DFT results

## rhombohedral Pb₂MnUO₆ (R3)
r2SCAN+U results
energy of the lowest non-ferromagnetic order relative to the ferromagnetic state: 1 meV per magnetic atom